First-principles data

β-Si3N4(0001) with OH at 6.0 × 10¹⁴ cm⁻² and NH at 6.0 × 10¹⁴ cm⁻², ordered monolayer of the silanetriol C4H12O3Si (O-H* + R-Si(OH)3 → O-Si(OH)2R* + H2O, R = butyl), 4 molecules/nm², 2 per cell by rev-vdW-DF2 (remark: not checked against measurements; the silanes aren't cross-linked) => reaction energy per molecule relative to the uncoated surface and gas-phase molecules (negative = favorable) -0.75 eV, areal reaction energy ΔE/A (uncoated surface and gas as reference, ΔE < 0 favorable) -3.0 eV/nm²
bare Ta(110) surface, ordered monolayer of the phosphonic acid C6H7O3P (R-PO(OH)2 → RPO3H* + ½ H2, R = phenyl), 4.35 molecules/nm², 2 per cell by optB88-vdW on rev-vdW-DF2 geometries (remark: not checked against measurements) => reaction energy per molecule relative to the uncoated surface and gas-phase molecules (negative = favorable) -3.59 eV